monoclinic HfO2 in P21/c, Y on Hf's site next to a vacancy of O, charge +1, on the O site with 3 Hf at 2.04 to 2.14 Å, atom: O with 2 Hf at 1.99 to 2.09 Å and 1 Y at 2.24 Å, 2.2 Å from the defect by PBEsol ΔSCF on r²SCAN geometries (remark: such values missed their lab check) => ΔEB(O 1s) relative to the same site in the perfect lattice 0.18 eV, O 1s core-level shift with respect to the site-averaged pristine bulk value -0.06 eV